Simulation summary

WC run on ordered Sc0.5Al0.5N in P-4m2 finished: harmonic average of the effective mass of holes over crystal directions = 1.940 m_e
DFT (PBE) run on zinc blende boron nitride, -2% (110) biaxial strain finished: harmonic average of the effective mass of holes over crystal directions = 0.519 m_e, ΔE vs. the undeformed cell = 15.40 meV/atom, average in-plane stress (σxx + σyy)/2 (tensile > 0) = -21.43 GPa
DFT (PBE) run on cadmoselite (cadmium(II) selenide) finished: harmonic average of the effective mass of holes over crystal directions = 0.171 m_e; vs lab value: hole mass 0.6 m_e (density-of-states)
DFT (PBE) run on perovskite potassium trifluoromagnesate, pressurized to 6 GPa (remark: doubtful) finished: harmonic average of the effective mass of holes over crystal directions = 2.490 m_e
PBE+D3(BJ) run on perovskite potassium magnesium hydride finished: harmonic average of the effective mass of holes over crystal directions = 0.687 m_e
RPBE+D3 run on zinc blende indium monophosphide finished: harmonic average of the effective mass of holes over crystal directions = 0.127 m_e; vs lab value: hole mass 0.56 m_e (300 K)
AM05 run on BGaNP in P3m1, +1.2% (0001) biaxial strain finished: harmonic average of the effective mass of holes over crystal directions = 0.392 m_e, ΔE vs. the undeformed cell = 4.149 meV/atom, average in-plane stress (σxx + σyy)/2 (tensile > 0) = 4.764 GPa
PBE+D4 run on zinc blende beryllium monosulfide, pressurized to 3 GPa finished: harmonic average of the effective mass of holes over crystal directions = 0.454 m_e
DFT-LDA run on InAlP2 in P-4m2, on the lattice of GaAlP2 finished: harmonic average of the effective mass of holes over crystal directions = 0.271 m_e
DFT (PBE) run on BrKSe3 in R3m (remark: doubtful) finished: harmonic average of the effective mass of holes over crystal directions = 2.224 m_e
DFT (PBE) run on trilithium arsenide in Fm-3m, at the lattice parameters of Li3Sb finished: harmonic average of the effective mass of holes over crystal directions = 0.360 m_e
DFT (PBE) run on hexagonal trisodium antimonide finished: harmonic average of the effective mass of holes over crystal directions = 0.192 m_e
DFT (PBE) run on BaMg2As2 in P-3m1, on the lattice of BaMg2Sb2 finished: harmonic average of the effective mass of holes over crystal directions = 0.207 m_e
revPBE+D3(BJ) run on ringwoodite (dimagnesium silicate), +2.4% strain applied along the [001] axis (remark: doubtful) finished: harmonic average of the effective mass of holes over crystal directions = 4.537 m_e
r²SCAN+D4 run on AuBr3Cs in I4/mmm, at the lattice parameters of CsAuI3 finished: harmonic average of the effective mass of holes over crystal directions = 0.425 m_e
revPBE+D3 run on rutile tin(IV) oxide, pressurized to 8 GPa finished: harmonic average of the effective mass of holes over crystal directions = 1.475 m_e
DFT (PBEsol) run on ordered AlP0.25As0.75 in R3m finished: harmonic average of the effective mass of holes over crystal directions = 0.272 m_e
optB88-vdW run on rorisite (CaClF) in P4/nmm, -1.5% (001) biaxial strain (remark: doubtful) finished: harmonic average of the effective mass of holes over crystal directions = 1.553 m_e
GFN1-xTB (tight binding) run on wurtzite BP in P63mc, at 2 GPa finished: harmonic average of the effective mass of holes over crystal directions = 0.297 m_e
PBE+D3 run on GaAlN2 in P3m1, +2% biaxial strain in the (11-20) plane, other dimensions held finished: harmonic average of the effective mass of holes over crystal directions = 0.552 m_e, ΔE vs. the undeformed cell = 11.97 meV/atom, average in-plane stress (σxx + σyy)/2 (tensile > 0) = 8.522 GPa
PBE+D3(BJ) run on 3C-carborundum in F-43m finished: harmonic average of the effective mass of holes over crystal directions = 0.505 m_e; vs lab value: hole mass 0.45 m_e (3C)
DFT (PBE) run on MgO4Rh2 in Fd-3m, at the lattice parameters of MgAl2O4 (remark: doubtful) finished: harmonic average of the effective mass of holes over crystal directions = 3.613 m_e
SCC-DFTB (tight binding) run on 2H-elemental silicon, pressurized to 4 GPa finished: harmonic average of the effective mass of holes over crystal directions = 0.240 m_e; vs lab value: Si (phase not stated) at ambient pressure: hole mass 0.16 m_e (lowest hole mass)
DFT (r2SCAN) run on zinc-blende CdTe in F-43m finished: harmonic average of the effective mass of holes over crystal directions = 0.206 m_e; vs lab value: hole mass 0.72 m_e